Calculated properties

[HSE06 ΔSCF on r2SCAN+rVV10 geometries] F-terminated amorphous Al₂O₃ (7.2 F nm⁻²), surface Al atom (bonded to 4 O and F, and to N of the adsorbate; 1.7 Å below the adsorbate-free surface's top heavy atom) beside intact adsorbed aniline, adsorption density 0.90 nm⁻² (remark: its lab check passed, but had no case like this; one small patch, and a learned potential made the glass; the surface is metastable, as it has a lower form; a bond of the surface opens): XPS chemical shift of Al 2p3/2 from the substrate component = 0.31 eV
[HSE06 on r2SCAN geometries] non-crystalline InGaZnO₄, O atom (bonded to 1 Ga and 3 Zn; 2.44 Å from the defect) at an O vacancy holding one H (charge -1; as H on metal; the missing O was bonded to 3 In and 1 Zn; nearest metals Zn at 1.5 Å, Zn at 1.7 Å, Zn at 1.8 Å, Zn at 2.4 Å and Zn at 3.2 Å) (remark: such values missed their lab check; a learned potential made the glass; metals trap two of the electrons, and in HSE06 such forms are almost never as stable as charge +1; includes a lasting rearrangement of the glass): C_Q (e²qQ/h) of ¹⁷O = 3.40 MHz
[transition-state theory on HSE06-D3(BJ)//r2SCAN+rVV10] non-crystalline Si₃N₄ with 4.3 surface NH₂ and 4.3 surface NH per square nanometer, MoCl5 adsorbed on a full inhibitor layer of benzoic acid (bound by PhCOOH + NH2* → C7H5O2* + NH3; 4.3 per nm²), less one molecule per cell,, 1.16 nm² periodic slab, gas held at 10 Pa (remark: not checked against measurements; its electronic state is in doubt; one patch of a glass that a learned potential made; the slab has a lower form; with estimated vibrations): log10(equilibrium coverage) of the molecularly adsorbed species at 400 °C, as a fraction of sites and with reactions neglected = -8.6
[PBEsol at r2SCAN's lattice] alpha-quartz O₂Si in #154, B–Mg defect pair (BSi–MgSi), defect charge 0, C1 point symmetry: interatomic distance d_B–O from the defect B, averaged over 3 adjacent O atoms = 1.370 angstrom, oxygen–oxygen bond distance in the defect centre = 1.342 angstrom
[HSE06 hybrid DFT] anosovite-type N₅Ta₃, Co interstitial (Coᵢ), μi = μi(pure element) for every species (remark: a lower state may be missing; a hybrid suits this metal reservoir poorly; not checked against measurements): defect formation energy at mid-gap = -0.99 eV, stable charge state q at midgap EF = 2 e, defect formation energy ΔHD,q (q = +2, EF = EV) = -3.26 eV, defect formation energy ΔHD,q (q = +1, EF = EV) = -1.59 eV
[r2SCAN ΔSCF] monoclinic O₂Zr in #14, Cl–O defect pair (Cl_O–Oᵢ), charge -1, on the O site with 3 Zr at 2.05 to 2.16 Å, atom: O with 3 Zr at 2.12 to 2.19 Å, 4 O at 2.39 to 2.65 Å and 1 Cl at 2.64 Å, part of the defect (remark: such values missed their lab check): O 1s XPS chemical shift vs. the mean of all oxygen sites in the defect-free crystal = -1.11 eV, O 1s initial-state CLS vs. site-averaged O in the defect-free host = -0.88 eV, final-state contribution to the O 1s core-level shift relative to the average over O sites in the perfect crystal = -0.23 eV
[transition-state theory on r2SCAN+rVV10] H-free amorphous silicon oxycarbide with 9 at.% C (Si₄₂C₁₀O₆₄ model), reaction Si-O + H2O → Si-OH + H-O of one molecule with one Si-O bond, one bond chosen as representative, 1.63 Å long, coordination 3 O + 1 C at the attacked Si and 2 Si at the leaving O, angle at that O 139° (remark: not checked against measurements; the glass is a bond-switching model; other bonds change too; may be several orders of magnitude too high; the highest of 3 saddles; rough, as the saddle's unstable mode wasn't resolved; no tunnelling or back reaction): log₁₀ k_eff (effective rate per bond in s⁻¹, equilibrium with 1 bar gas, 25 °C) = -29.4
[ωB97M(2)//PBE0-D3(BJ)] gas-phase reaction [CdMe2]2 → 2 CdMe2 (remark: not checked against measurements; the dimer is a loose pair): dissociation enthalpy at 298 K = 9.4 kJ mol⁻¹
[binary-encounter-Bethe (BEB) theory on Hartree-Fock orbitals with an ωB97M-V threshold] gaseous SiF3(NEtMe), name: (ethylmethylamino)trifluorosilane (remark: not checked against measurements): Maxwellian electron-impact ionization rate coefficient at Te = 2 eV = 1.8e-16 m³/s, Maxwellian electron-impact ionization rate coefficient at Te = 3 eV = 1.5e-15 m³/s, Maxwellian electron-impact ionization rate coefficient at Te = 5 eV = 1.2e-14 m³/s, Maxwellian electron-impact ionization rate coefficient at Te = 10 eV = 7.4e-14 m³/s
[RPA@PBEsol//r2SCAN+rVV10] atomic N adsorbed on W(110), with half a layer of O in threefold hollows (2×1), 0.88/nm² coverage (remark: not checked against measurements; a bond of the surface opens): E_ads (negative for stable adsorption) = -5.87 eV
[HSE06 on r2SCAN geometries] amorphous In-Zn oxide (In:Zn = 1:1), In atom (bonded to 5 O at 2.04 to 2.34 Å), defect-free, quenched sample 3 (remark: such values missed their lab check, which had only other elements; a learned potential made the glass): ¹¹⁵In quadrupolar coupling constant C_Q = -303 MHz
[r2SCAN-D4/SMD//B3LYP-D4 with no outer waters and a literature proton hydration energy] H⁺ dissociation from aqueous [Ni(C₆H₅O₇)(H₂O)₃]⁻ to form [Ni(C₆H₅O₇)(OH)(H₂O)₂]²⁻, ligand, in any protonation state: citrate (remark: the same calculation in ωB97M-V/SMD missed its lab check; the method's mean absolute error on like measurements is 4.0 log units): −log Ka at 25 °C = 14.9
[r2SCAN+rVV10] bare Mo(110), Hf atom (in C10H9ClHf; bonded to 10 C and Cl, and to 3 Mo of the surface) of reacted HfCp2Cl2 (split into C10H9ClHf (on Mo), H (on Mo) and Cl (on Mo)), coverage 0.89 per nm² (remark: other products may be lower): shortest Hf-C bond distance = 2.46 angstrom, length of the longest hafnium–carbon bond = 2.63 angstrom, length of the Hf–Cl bond = 2.73 angstrom, shortest adsorbate–surface Hf–Mo distance = 2.84 angstrom, longest adsorbate–surface Hf–Mo bond = 3.33 angstrom, vertical offset Δz from the highest non-H atom of the pre-adsorption surface = 2.5 angstrom
[DD-r2SCAN] zinc-blende AsGa, As vacancy (VAs), total magnetization (μB): 0 for q = +3, 1 for q = +2 (remark: one charge is never the lowest (negative U); such values missed their lab check): photoluminescence linewidth at 0 K for recombination of a conduction-band electron with the defect in charge state +3 = 0.13 eV
[HSE06-D3(BJ)//r2SCAN+rVV10] a-Ta₂O₅ slab with 4.7 surface OH per nm², reaction O-H* + Hf(MeCp)2Me(OMe) → O-Hf(MeCp)2Me* + MeOH (Hf(MeCp)2Me(OMe) = methoxo(methyl)bis(methylcyclopentadienyl)hafnium), simulation cell cross-section 1.27 nm² (remark: r2SCAN+rVV10 missed its lab check on barriers; one patch of a glass that a learned potential made; the adsorbed molecule has a nearly broken bond; the slab has a lower form): activation energy Ea referenced to the adsorbed state = 0.75 eV
[HSE06-D3(BJ)//r2SCAN+rVV10 with a ωB97M-V cluster correction] otherwise hydrogen-covered silicon (110) surface, reaction CH3* + H* → CH4(g) (recombinative desorption) at two top atoms that surface each other across a trough (Si-CH3 and Si-H), periodic surface cell, 1.25 nm² (remark: r2SCAN+rVV10 missed its lab check on barriers): energy barrier measured from the start of the path = 3.26 eV
[HSE06 (relaxed in HSE06)] oxygen vacancy in amorphous Ga–Zn–O (Ga:Zn = 1:1), 162-atom supercell, sample 7 (remark: a learned potential made the glass; not checked against measurements): macroscopic migration barrier, highest saddle on the easiest long-range path minus deepest-site energy, q = +2 = 1.82 eV
[r2SCAN+rVV10] AlN(101̄0) fully covered with Al-NH₂ and N-H groups (one NH₂ per top Al, one H per top N), C atom (in CH5AlN; bonded to 3 H and Al) of the adsorbed product of the step N-AlMe2* + NH3 → N-AlMe(NH2)* + CH4 (earlier: AlMe3 monomer binds at N-H and loses Me as CH4), adsorption density 1.08 nm⁻² (remark: the product may have lower forms): shortest C-H bond distance = 1.09 angstrom, length of the longest carbon–hydrogen bond = 1.10 angstrom, length of the C–Al bond = 1.99 angstrom, vertical offset Δz from the highest non-H atom of the pre-adsorption surface = 1.4 angstrom
[r2SCAN+rVV10] (benzene)(1,3-cyclohexadiene)ruthenium adsorbed on Co(0001), with a full layer of H in fcc hollows, 1.19 intact molecules per nm²: surface deformation energy = 0.00 eV, adsorbate contribution to the deformation energy = 0.01 eV, interaction energy (E_int) of the distorted fragments, adsorbate and surface = -0.63 eV, change in nonlocal dispersion energy on adsorption = -0.56 eV
[PBEsol + Boltzmann transport with a constant mean free path] B2 ZrRu in Pm-3m, r2SCAN structure (remark: the same calculation in r2SCAN missed its lab check): ordinary RH (295 K, B → 0) = 1.85 ×10⁻¹⁰ m³/C
[LAK on r2SCAN geometries] amorphous indium gallium oxide with an atomic In:Ga ratio of 1:1, In atom (neighbours O at 2.07, 2.10, 2.12 and 2.17 Å; nearest metal Ga at 2.99 Å; 2.06 Å from the defect) with the most spin in its sphere at an O vacancy (charge +1; the missing O was bonded to 3 In and 1 Ga; nearest metals In at 2.1 Å, In at 2.2 Å, In at 2.5 Å, Ga at 3.2 Å and Ga at 3.2 Å) (remark: a learned potential made the glass; this form is never the stable one in HSE06): s contribution to the local spin moment in the PAW sphere = 0.072 electrons, p-electron spin moment of the atom within its PAW sphere = 0.065 electrons, on-site d spin population (PAW sphere) = 0.006 electrons
[r2SCAN meta-GGA] interstitial Cu atom in sp²-bonded a-BN, charge state +1, averaged over cells (remark: the glass is a bond-switching model): Bader atomic charge of Cu at the TS of the hop = 0.69 e, total spin moment at the transition state (TS) of the hop = 0 μB, distance from Cu to its nearest atom at the transition state of migration = 1.99 angstrom, deformation energy of the glass at the diffusion transition state = -1.31 eV
[r2SCAN meta-GGA] (202̄1)[12̄10] symmetric tilt grain boundary in hcp Re: largest interstitial void radius, measured to the nearest nucleus = 1.95 angstrom
[DD-PBE0] an O vacancy holding one H in amorphous In-Zn oxide (In:Zn = 1:5) (remark: a learned potential made the glass; not checked against measurements; leaves out sites that trap nothing; some of its traps are shallow in r2SCAN, and may ionise in a larger cell): standard deviation of the (+1/-1) charge transition level over sites = 0.34 eV, std. dev. of ε(+1/-1) across sites, each charge state taken after any hop to lower energy = 0.34 eV